First-principles data

Task: estimate the transition-state theory on optB88-vdW//r2SCAN+rVV10 (no better than guessing on published processes) result for the initial uptake of tricarbonyl(1,3-cyclohexadiene)ruthenium after the inhibitor acetylacetone (enol) (100 Pa; a layer with a one-molecule gap in each cell wherever it stays) on adsorbate-free Ru(0001) against model SiOCH (methylated a-SiO2, 2.8 Si-bound CH3 and 1.4 OH per square nanometre) (precursor at 10 Pa) (remark: r2SCAN+rVV10 missed its lab check on sticking probabilities; first steps on ideal surfaces, not a film's selectivity; one patch of a glass that a learned potential made; the limits are for a further step that takes 1 s or no time; the slab may have a lower form; this approach missed its lab check on selectivity; uptake on Ru(0001) may be too high).
Answer: lower limit of log10 of the uptake rate on Ru(0001) over that on SiOCH (150 °C) 11.7, lower limit of log10 of the uptake rate on Ru(0001) over that on SiOCH (250 °C) 10.7, lower limit of log10 of the uptake rate on Ru(0001) over that on SiOCH (350 °C) 10.0, upper limit of log10 of the uptake rate on Ru(0001) over that on SiOCH (150 °C) 13.3, upper limit of log10 of the uptake rate on Ru(0001) over that on SiOCH (250 °C) 12.6 and upper limit of log10 of the uptake rate on Ru(0001) over that on SiOCH (350 °C) 11.4